DFT results

Crystal & Space group & Functional & Remark & Result & expt. \\
\hline
Ca2Cu15Al2 & R-3m & r2SCAN meta-GGA & - & reflectance at a wavelength of 450 nm 62 %; reflectance at a wavelength of 550 nm 68 %; reflectance at a wavelength of 633 nm 72 %; reflectance at a wavelength of 650 nm 74 % & - \\
BaSc2F8 & C2 & r2SCAN meta-GGA & - & b-axis electron effective mass 5.6 m0; effective electron mass in the c direction 12 m0 & - \\
anti-CdCl2-type Cs$_2$O & R$\bar{3}$m & r2SCAN+rVV10 & - & n-type DOS effective mass 0.38 m0; CB effective density of states at room temperature 5.8e+18 per cm³; energy separation between the two lowest conduction bands 2.21 eV; hole effective mass m$_p$* 3.0 m0; hole density-of-states effective mass 5.6 m0; effective density of states in the valence band at room temperature 3.4e+20 per cm³ & - \\
RhZn2 & Cmcm & r2SCAN meta-GGA & - & plasma frequency ω$_p$ 5.17 eV; rms electron group velocity at E$_F$ 8.05 ×10⁵ m/s; ρ·λ 15.2 ×10⁻¹⁶ Ω m²; lowest free-carrier plasma energy 4.17 eV; largest intraband plasma frequency 6.61 eV; ρλ product along the best axis 9.62 ×10⁻¹⁶ Ω m² & - \\
Sr2CoN2 & C2/m & r2SCAN meta-GGA & - & b-axis hole effective mass 2.0 m0; hole effective mass at 14° from the c* axis 7.0 m0; m* of holes at 14° from the a-axis 25 m0 & - \\
Sc5Ge3 & P63/mcm & r2SCAN meta-GGA & - & CIE L* 76; a* coordinate in CIELAB color space -1; b* 4; CIELAB chroma C* 4 & - \\
Bi$_2$Eu$_2$OSr$_2$ & I4/mmm & r2SCAN+rVV10 & - & 6p-projected electron count per Bi site in the occupied bands 4.4; occupied Bi 6p band center relative to the Fermi level -2.42 eV; 2p-projected electron count per O site in the occupied bands 4.9; occupied O 2p band center relative to the Fermi level -4.70 eV & - \\
BaHfSSe$_2$ & P4/mmm & r2SCAN+rVV10 & - & computed smallest direct gap 1.06 eV; computed electronic band gap E$_g$ with SOC included 0.54 eV & - \\
Ca2PbI6 & R-3m & r2SCAN+rVV10 & - & Ca-site V$_{zz}$ 0.26 ×10²¹ V/m²; calcium electric field gradient (EFG) asymmetry parameter 0.00; abs(C$_Q$) for Ca 0.256 MHz; frequency of the uppermost Ca NQR line 0.055 MHz; Pb-site V$_{zz}$ 0.53 ×10²¹ V/m²; lead electric field gradient (EFG) asymmetry parameter 0.00 & - \\
MnPt$_5$ & C2/m & r2SCAN meta-GGA & - & elastic stiffness constant C$_{44}$ 65.3 GPa; elastic stiffness constant C$_{55}$ 82.8 GPa; elastic stiffness constant C$_{66}$ 82.4 GPa; elastic stiffness constant C$_{15}$ 23.2 GPa; elastic stiffness constant C$_{25}$ -24.2 GPa; elastic stiffness constant C$_{35}$ 10.1 GPa & - \\
MgZrZn11 & C2/m & r2SCAN meta-GGA & - & rigidity modulus 60.0 GPa; modulus of elasticity 149 GPa; Poisson's ratio 0.24; density 7.07 g/cc; hydrostatic bulk modulus 94.3 GPa; universal elastic anisotropy (A$_U$) 0.39 & - \\
CdC$_{10}$N$_2$H$_8$I$_2$ & Cmmm & r2SCAN+rVV10 & elastically unstable & elastic stiffness constant C$_{11}$ 109 GPa; elastic stiffness constant C$_{12}$ 5.1 GPa; elastic stiffness constant C$_{13}$ 9.9 GPa; elastic stiffness constant C$_{22}$ 22.7 GPa; elastic stiffness constant C$_{23}$ 8.1 GPa; elastic stiffness constant C$_{33}$ 22.0 GPa & - \\
Ba$_3$P$_4$Pd$_4$ & C2/m & r2SCAN meta-GGA & - & average Bader volume of Ba 24.5 Å³; average Bader volume of Pd 20.4 Å³; average Bader volume of P 21.1 Å³ & - \\
BaGaNO & Pca2$_1$ & r2SCAN shifted to the HSE06 gap & - & n (E ∥ a, λ = 589 nm) 2.13; index of refraction for b-polarized light (589 nm) 2.22; refractive index at 589 nm for light polarized along c 2.15 & - \\
As$_4$CrLa$_2$Pd$_3$ & P$\bar{4}$m2 & r2SCAN meta-GGA & - & elastic stiffness constant C$_{11}$ 150 GPa; elastic stiffness constant C$_{12}$ 75.2 GPa; elastic stiffness constant C$_{13}$ 91.6 GPa; elastic stiffness constant C$_{33}$ 148 GPa; elastic stiffness constant C$_{44}$ 45.0 GPa; elastic stiffness constant C$_{66}$ 28.3 GPa & - \\
Sr6YGa(BO3)6 & R-3 & r2SCAN meta-GGA & - & rigidity modulus 48.4 GPa; modulus of elasticity 123 GPa; Poisson's ratio 0.27; density 4.40 g/cc; hydrostatic bulk modulus 89.4 GPa; universal elastic anisotropy (A$_U$) 0.25 & - \\
Ga$_3$IrTi$_2$ & P6$_3$/mmc & r2SCAN meta-GGA & - & N(E$_F$) 0.45 per eV per atom & - \\
N$_4$YZr$_5$ & C2/m & r2SCAN meta-GGA & - & elastic stiffness constant C$_{44}$ 96.0 GPa; elastic stiffness constant C$_{55}$ 85.9 GPa; elastic stiffness constant C$_{66}$ 116 GPa; elastic stiffness constant C$_{15}$ -10.8 GPa; elastic stiffness constant C$_{25}$ 3.8 GPa; elastic stiffness constant C$_{35}$ 10.8 GPa & - \\
LaNi4Cu & P-6m2 & r2SCAN meta-GGA & - & formation energy per atom -0.22 eV/atom & LaNi4Cu (P6/mmm): formation enthalpy -34.2 kcal/mol (298 K, aluminum solution calorimetry) \\
Hf4SeS & P-6m2 & r2SCAN meta-GGA & - & nearest-neighbour Hf–S distance 2.64 Å; nearest-neighbour Hf–Se distance 2.74 Å & - \\
LiSe$_4$TiV & Cm & HSE06 hybrid DFT & - & computed smallest direct gap 0.56 eV & - \\
CsO$_8$PuS$_2$ & R$\bar{3}$ & r2SCAN+U & - & average Bader volume of Cs 36.7 Å³; average Bader volume of Pu 19.2 Å³; average Bader volume of S 3.6 Å³; average Bader volume of O 17.4 Å³ & - \\
CNi$_2$RuSc & P4/mmm & r2SCAN meta-GGA & - & formation energy per atom -0.30 eV/atom & - \\
La3CoZn2 & Pnma & r2SCAN meta-GGA & - & nearest-neighbour Co–Zn distance 2.52 Å; nearest-neighbour La–Co distance 2.70 Å; nearest-neighbour La–Zn distance 3.08 Å & - \\